{"formula": "CH3CCH adsorbed on Al/Co-terminated CoAl(110)", "xc": "rev-vdW-DF2", "closest C(ads)–Co(surf) contact [Å]": 2.02, "closest C(ads)–Al(surf) contact [Å]": 2.06, "C-H bond length of the adsorbed species [Å]": 1.10, "longest C–C bond in the adsorbed species [Å]": 1.52}
{"formula": "CCHCO adsorbed on the Co (0001) facet", "xc": "rev-vdW-DF2", "closest C(ads)–Co(surf) contact [Å]": 1.85, "closest O(ads)–Co(surf) contact [Å]": 1.99, "longest C–C bond in the adsorbed species [Å]": 1.45, "C-H bond length of the adsorbed species [Å]": 1.10, "C-O bond length of the adsorbed species [Å]": 1.29}